Calculated properties

Formula  System  Method  Remark  Result
monoclinic HfO2  C(O)-Ti(Hf) associate, charge +1, spin 1/2, on the O site with 3 Hf at a mean 2.08 Å, about C1 symmetry, nucleus: Hf with 6 O at 2.04 to 2.24 Å and 1 C at 2.36 Å, 2.36 Å from the atom with the most spin  r²SCAN on HSE06 geometries  this charge is never the stable one  Voronoi spin population of the atom 0.009 electrons
monoclinic Ga2O3  Hf(Ga)-Li(Ga) associate, charge -1, on the Ga site with 6 O at 1.94 to 2.07 Å, atom: Li with 6 O at 1.96 to 2.36 Å, part of the defect  r²SCAN  -  Li Bader charge q (ground state) 0.87 e